Relaxed structures from a DFT study of C2H6 adsorbed on bare Pd(111)

They can include metastable forms and reference structures, such as a clean host or a free molecule. Learned potentials proposed many of the starting structures, and made any amorphous part.

A slab (C2H6Pd64), relaxed in r2SCAN+rVV10 with the first 32 atoms held:
72
Lattice="11.0037 0 0 -5.5019 9.5295 0 0 0 28" pbc="T T F"
Pd 0 1.589 5
Pd 2.751 1.589 5
Pd 5.503 1.589 5
Pd 8.254 1.589 5
Pd -1.375 3.971 5
Pd 1.375 3.971 5
Pd 4.127 3.971 5
Pd 6.878 3.971 5
Pd -2.751 6.354 5
Pd 0 6.354 5
Pd 2.751 6.354 5
Pd 5.503 6.354 5
Pd -4.127 8.736 5
Pd -1.375 8.736 5
Pd 1.375 8.736 5
Pd 4.127 8.736 5
Pd 1.375 0.794 7.246
Pd 4.127 0.794 7.246
Pd 6.878 0.794 7.246
Pd 9.629 0.794 7.246
Pd 0 3.177 7.246
Pd 2.751 3.177 7.246
Pd 5.503 3.177 7.246
Pd 8.254 3.177 7.246
Pd -1.375 5.559 7.246
Pd 1.375 5.559 7.246
Pd 4.127 5.559 7.246
Pd 6.878 5.559 7.246
Pd -2.751 7.942 7.246
Pd 0 7.942 7.246
Pd 2.751 7.942 7.246
Pd 5.503 7.942 7.246
Pd 0.002 -0.001 9.48
Pd 5.505 0 9.481
Pd -1.373 2.384 9.483
Pd 1.377 2.381 9.479
Pd 4.128 2.382 9.48
Pd 6.88 2.381 9.48
Pd -2.747 4.762 9.482
Pd 0 4.765 9.483
Pd 2.753 4.765 9.479
Pd 5.504 4.765 9.48
Pd -4.125 7.146 9.479
Pd -1.371 7.146 9.481
Pd 1.377 7.145 9.481
Pd 4.129 7.147 9.48
Pd -2.749 9.528 9.48
Pd 2.754 9.528 9.479
Pd 0.015 1.577 11.738
Pd 2.764 1.581 11.739
Pd 5.513 1.583 11.738
Pd 8.262 1.577 11.737
Pd -1.367 3.957 11.747
Pd 1.395 3.961 11.731
Pd 4.139 3.964 11.739
Pd 6.884 3.963 11.736
Pd 2.768 6.347 11.738
Pd 5.513 6.347 11.739
Pd -2.745 6.35 11.732
Pd 0.017 6.355 11.743
Pd -4.115 8.729 11.739
Pd -1.365 8.733 11.737
Pd 1.391 8.733 11.737
Pd 4.14 8.728 11.739
H -0.976 3.925 13.95
H -0.257 6.397 13.947
H -2.235 5.002 14.593
C -1.224 4.627 14.77
C -0.208 5.753 14.847
H 0.814 5.378 14.923
H -1.239 4.029 15.684
H -0.398 6.411 15.698

A slab (C2H6Pd64), relaxed in r2SCAN+rVV10 with the first 32 atoms held:
72
Lattice="11.0037 0 0 -5.5019 9.5295 0 0 0 28" pbc="T T F"
Pd 0 1.589 5
Pd 2.751 1.589 5
Pd 5.503 1.589 5
Pd 8.254 1.589 5
Pd -1.375 3.971 5
Pd 1.375 3.971 5
Pd 4.127 3.971 5
Pd 6.878 3.971 5
Pd -2.751 6.354 5
Pd 0 6.354 5
Pd 2.751 6.354 5
Pd 5.503 6.354 5
Pd -4.127 8.736 5
Pd -1.375 8.736 5
Pd 1.375 8.736 5
Pd 4.127 8.736 5
Pd 1.375 0.794 7.246
Pd 4.127 0.794 7.246
Pd 6.878 0.794 7.246
Pd 9.629 0.794 7.246
Pd 0 3.177 7.246
Pd 2.751 3.177 7.246
Pd 5.503 3.177 7.246
Pd 8.254 3.177 7.246
Pd -1.375 5.559 7.246
Pd 1.375 5.559 7.246
Pd 4.127 5.559 7.246
Pd 6.878 5.559 7.246
Pd -2.751 7.942 7.246
Pd 0 7.942 7.246
Pd 2.751 7.942 7.246
Pd 5.503 7.942 7.246
Pd 0.002 -0.001 9.481
Pd 8.254 0 9.48
Pd -1.375 2.381 9.48
Pd 1.376 2.382 9.479
Pd 4.128 2.382 9.479
Pd 6.879 2.381 9.48
Pd -2.749 4.763 9.479
Pd 0.001 4.764 9.48
Pd 2.752 4.764 9.481
Pd 5.504 4.764 9.48
Pd -4.126 7.148 9.48
Pd -1.374 7.148 9.479
Pd 1.377 7.147 9.48
Pd 4.127 7.147 9.48
Pd -2.75 9.528 9.482
Pd -0.001 9.528 9.483
Pd 0.009 1.586 11.738
Pd 2.762 1.589 11.733
Pd 5.515 1.586 11.738
Pd 8.264 1.583 11.739
Pd -1.365 3.963 11.739
Pd 1.386 3.965 11.739
Pd 4.137 3.965 11.738
Pd 6.888 3.963 11.738
Pd -2.741 6.338 11.731
Pd 0.014 6.343 11.734
Pd 2.762 6.346 11.739
Pd 5.51 6.343 11.736
Pd -4.124 8.731 11.74
Pd -1.358 8.731 11.744
Pd 1.391 8.729 11.739
Pd 4.133 8.729 11.738
H -4.01 8.642 13.962
H -1.469 8.839 14.056
H -1.994 7.166 14.333
C -2.03 8.181 14.744
C -3.458 8.665 14.922
H 2.003 0.163 15.285
H -4.016 8.03 15.613
H -1.479 8.177 15.688

A slab (C2H6Pd64), relaxed in r2SCAN+rVV10 with the first 32 atoms held:
72
Lattice="11.0037 0 0 -5.5019 9.5295 0 0 0 28" pbc="T T F"
Pd 0 1.589 5
Pd 2.751 1.589 5
Pd 5.503 1.589 5
Pd 8.254 1.589 5
Pd -1.375 3.971 5
Pd 1.375 3.971 5
Pd 4.127 3.971 5
Pd 6.878 3.971 5
Pd -2.751 6.354 5
Pd 0 6.354 5
Pd 2.751 6.354 5
Pd 5.503 6.354 5
Pd -4.127 8.736 5
Pd -1.375 8.736 5
Pd 1.375 8.736 5
Pd 4.127 8.736 5
Pd 1.375 0.794 7.246
Pd 4.127 0.794 7.246
Pd 6.878 0.794 7.246
Pd 9.629 0.794 7.246
Pd 0 3.177 7.246
Pd 2.751 3.177 7.246
Pd 5.503 3.177 7.246
Pd 8.254 3.177 7.246
Pd -1.375 5.559 7.246
Pd 1.375 5.559 7.246
Pd 4.127 5.559 7.246
Pd 6.878 5.559 7.246
Pd -2.751 7.942 7.246
Pd 0 7.942 7.246
Pd 2.751 7.942 7.246
Pd 5.503 7.942 7.246
Pd 5.503 0 9.479
Pd 8.256 -0.001 9.479
Pd -1.373 2.381 9.48
Pd 1.377 2.381 9.478
Pd 4.127 2.382 9.48
Pd 6.879 2.381 9.481
Pd -2.75 4.764 9.481
Pd 0.001 4.766 9.481
Pd 2.753 4.766 9.481
Pd 5.504 4.764 9.481
Pd -4.125 7.147 9.48
Pd -1.372 7.146 9.482
Pd 1.377 7.145 9.482
Pd 4.126 7.146 9.482
Pd -5.499 9.528 9.48
Pd -2.749 9.528 9.48
Pd 0.012 1.581 11.738
Pd 2.763 1.581 11.738
Pd 5.513 1.583 11.738
Pd 8.265 1.583 11.738
Pd -1.367 3.959 11.737
Pd 1.386 3.955 11.732
Pd 4.141 3.96 11.737
Pd 6.889 3.963 11.739
Pd -2.744 6.346 11.738
Pd 0.004 6.347 11.744
Pd 2.77 6.346 11.745
Pd 5.518 6.347 11.738
Pd -4.114 8.729 11.739
Pd -1.366 8.733 11.738
Pd 1.388 8.737 11.731
Pd 4.141 8.734 11.737
H 2.648 6.024 13.941
H 0.141 6.621 13.959
H 0.481 5.074 14.756
C 0.658 6.15 14.817
C 2.14 6.483 14.811
H 2.317 7.56 14.765
H 2.647 6.091 15.696
H 0.161 6.527 15.714

A slab (C2H6Pd64), relaxed in rev-vdW-DF2 with the first 32 atoms held:
72
Lattice="11.0752 0 0 -5.5376 9.5914 0 0 0 28.182" pbc="T T F"
Pd 0 1.599 5.033
Pd 2.769 1.599 5.033
Pd 5.539 1.599 5.033
Pd 8.308 1.599 5.033
Pd -1.384 3.997 5.033
Pd 1.384 3.997 5.033
Pd 4.154 3.997 5.033
Pd 6.923 3.997 5.033
Pd -2.769 6.395 5.033
Pd 0 6.395 5.033
Pd 2.769 6.395 5.033
Pd 5.539 6.395 5.033
Pd -4.154 8.793 5.033
Pd -1.384 8.793 5.033
Pd 1.384 8.793 5.033
Pd 4.154 8.793 5.033
Pd 1.384 0.799 7.293
Pd 4.154 0.799 7.293
Pd 6.923 0.799 7.293
Pd 9.692 0.799 7.293
Pd 0 3.198 7.293
Pd 2.769 3.198 7.293
Pd 5.539 3.198 7.293
Pd 8.308 3.198 7.293
Pd -1.384 5.595 7.293
Pd 1.384 5.595 7.293
Pd 4.154 5.595 7.293
Pd 6.923 5.595 7.293
Pd -2.769 7.994 7.293
Pd 0 7.994 7.293
Pd 2.769 7.994 7.293
Pd 5.539 7.994 7.293
Pd 2.766 0.002 9.54
Pd 5.535 0.002 9.541
Pd 8.304 0.002 9.539
Pd 11.072 0.002 9.541
Pd -1.387 2.401 9.541
Pd 1.381 2.399 9.539
Pd 4.15 2.4 9.54
Pd 6.919 2.399 9.54
Pd -0.004 4.799 9.542
Pd 2.766 4.798 9.539
Pd 5.535 4.798 9.54
Pd 8.305 4.796 9.54
Pd -1.385 7.196 9.541
Pd 1.381 7.195 9.54
Pd 4.15 7.196 9.54
Pd 6.919 7.196 9.539
Pd 0.004 1.595 11.809
Pd 2.772 1.597 11.81
Pd 5.539 1.598 11.809
Pd 8.307 1.594 11.808
Pd -1.385 3.989 11.815
Pd 1.392 3.993 11.802
Pd 4.156 3.995 11.81
Pd 6.921 3.995 11.807
Pd -2.772 6.396 11.802
Pd 0.005 6.401 11.815
Pd 2.775 6.393 11.807
Pd 5.539 6.394 11.81
Pd -4.151 8.791 11.81
Pd -1.384 8.795 11.808
Pd 1.389 8.795 11.808
Pd 4.156 8.791 11.81
H -1.188 4.016 14.111
H -0.184 6.365 14.11
C -1.261 4.684 14.999
H -2.25 5.164 14.965
H 0.857 5.227 15.001
C -0.133 5.707 15.007
H -1.228 4.03 15.883
H -0.187 6.371 15.883

A slab (C2H6Pd64), relaxed in vdW-DF2 with the first 32 atoms held:
72
Lattice="11.5682 0 0 -5.7841 10.0183 0 0 0 29.4364" pbc="T T F"
Pd 0 1.671 5.257
Pd 2.892 1.671 5.257
Pd 5.785 1.671 5.257
Pd 8.677 1.671 5.257
Pd -1.446 4.175 5.257
Pd 1.445 4.175 5.257
Pd 4.339 4.175 5.257
Pd 7.231 4.175 5.257
Pd -2.892 6.68 5.257
Pd 0 6.68 5.257
Pd 2.892 6.68 5.257
Pd 5.785 6.68 5.257
Pd -4.339 9.184 5.257
Pd -1.446 9.184 5.257
Pd 1.445 9.184 5.257
Pd 4.339 9.184 5.257
Pd 1.445 0.835 7.618
Pd 4.339 0.835 7.618
Pd 7.231 0.835 7.618
Pd 10.123 0.835 7.618
Pd 0 3.34 7.618
Pd 2.892 3.34 7.618
Pd 5.785 3.34 7.618
Pd 8.677 3.34 7.618
Pd -1.446 5.844 7.618
Pd 1.445 5.844 7.618
Pd 4.339 5.844 7.618
Pd 7.231 5.844 7.618
Pd -2.892 8.349 7.618
Pd 0 8.349 7.618
Pd 2.892 8.349 7.618
Pd 5.785 8.349 7.618
Pd -0.002 0.001 9.963
Pd 2.89 0.001 9.963
Pd 5.783 0.002 9.963
Pd 8.676 0.001 9.962
Pd -1.447 2.506 9.963
Pd 1.445 2.505 9.962
Pd 4.337 2.506 9.963
Pd 7.229 2.505 9.963
Pd -2.893 5.01 9.961
Pd -0.002 5.011 9.963
Pd 2.891 5.011 9.961
Pd 5.783 5.011 9.962
Pd -4.34 7.516 9.961
Pd -1.446 7.515 9.962
Pd 1.445 7.515 9.962
Pd 4.337 7.516 9.962
Pd 0.008 1.664 12.332
Pd 2.899 1.666 12.332
Pd 5.79 1.667 12.331
Pd 8.681 1.664 12.331
Pd -1.443 4.165 12.329
Pd 1.456 4.169 12.326
Pd 4.345 4.171 12.332
Pd 7.233 4.171 12.329
Pd -2.891 6.678 12.324
Pd 0.009 6.682 12.33
Pd 2.902 6.676 12.33
Pd 5.79 6.676 12.332
Pd -4.332 9.181 12.333
Pd -1.441 9.184 12.33
Pd 1.454 9.184 12.33
Pd 4.345 9.18 12.332
H -0.119 6.581 14.87
H -1.381 4.369 14.951
H -2.353 5.667 15.652
C -1.434 5.088 15.78
C -0.195 5.999 15.8
H 0.726 5.42 15.898
H -0.237 6.713 16.625
H -1.522 4.514 16.705
